DFT results

According to HSE06, La on Al's site next to a vacancy of O in α-Al2O3 (R-3c) (charge -1, spin 1/2, about C1 symmetry, nucleus: O with 4 Al at 1.85 to 1.97 Å, 3.62 Å from the atom with the most spin) has a net p-electron spin within the atom's projector augmented-wave sphere of 0.016 electrons. At the HSE06 level, a silicon–zirconium defect pair (Si(Hf)–Zr(Hf)) in monoclinic hafnium oxide (charge -1, spin 1/2, about C1 symmetry, nucleus: O with 1 Si at 1.67 Å and 2 Hf at 2.10 to 2.18 Å, 1.67 Å from the atom with the most spin) shows a net p-electron spin within the atom's projector augmented-wave sphere of 0.040 electrons. At the HSE06 level, a silicon–strontium defect pair (Si(Zr)–Sr(Zr)) in monoclinic zirconia (P21/c, #14) (charge -1, spin 1/2, about C1 symmetry, nucleus: O with 1 O at 2.11 Å and 3 Zr at 2.17 to 2.27 Å, with the most spin) (remark: this charge is never the stable one) shows a net p-electron spin within the atom's projector augmented-wave sphere of 0.563 electrons. According to HSE06, a zirconium–nitrogen defect pair (Zr(Al)–N(i)) in w-aluminum nitride (charge -1, spin 1/2, about C1 symmetry, nucleus: N with 3 Al at 1.76 to 2.00 Å and 1 Zr at 2.05 Å, part of the defect, 2.06 Å from the atom with the most spin) (remark: this charge is never the stable one) has a net p-electron spin within the atom's projector augmented-wave sphere of 0.298 electrons.